DFT results

compound  system  theory  remark  result
InGaZnO4 (amorphous)  In atom (bonded to 5 O and 1 H; to 6 O without the defect; 2.32 Å from the defect) at an O vacancy holding two H (charge +2; as one H on metal and a hydroxyl; the missing O was bonded to 3 In and 1 Zn; nearest metals In at 1.8 Å, Zn at 2.0 Å, In at 2.4 Å, In at 2.6 Å and Ga at 3.5 Å)  r²SCAN  such values missed their lab check, which had only other elements; a learned potential made the glass; includes a lasting rearrangement of the glass  quadrupole coupling C_Q of ¹¹⁵In -195 MHz; field-gradient asymmetry η 0.44
In2O3 (amorphous)  In atom (bonded to 6 O at 2.11 to 2.53 Å), pristine, quenched model 4  r2SCAN with semicore states  such values missed their lab check, which had only other elements; a learned potential made the glass  quadrupole coupling C_Q of ¹¹⁵In 276 MHz